Compound & Space group & Case & Theory & Remark & Result \\
\hline
intermetallic RhNi(100) surface & I4_1/amd & 7.2 Å thin film & HSEsol & doubtful: a missing or small moment may come from starting with too little spin, or none & density of states within about 0.2 eV of the Fermi energy 0.884 states/eV per atom \\
intermetallic ScAu5 & - & (010)-oriented film, ca. 8 Å thick, outermost gold exchanged for nickel & PBEsol & - & density of states within about 0.2 eV of the Fermi energy 0.924 states/eV per atom; spin polarization near EF -19.77 %; maximum atom-resolved spin moment 0.156 μB \\